First-principles data

Ga3ScO6 in R3 | SevenNet-l3i5 (machine-learned potential) | shear modulus (Hill average): 73.38 GPa | Young's modulus (Hill average): 194.1 GPa | elastic constant C11: 314.9 GPa | elastic constant C12: 156.6 GPa | elastic constant C13: 110.3 GPa | elastic constant C33: 272.4 GPa
monoclinic GeSi5 in P2/m, no. 10, at 3 GPa | HSE06@PBE | calculated band gap: 1.04 eV
trigonal ordered Mg0.5Cd0.5Te in P3m1, no. 156, -1.5% biaxial strain in the (0001) plane | PET-MAD-S 1.6 (machine-learned potential) | volume: 33.9 Å³/atom
monoclinic Pt3RuSiGe3 in Pm, no. 6 | PET-OMat-S (machine-learned potential) | lowest optical phonon at the zone centre (negative if imaginary): 51.73 cm⁻¹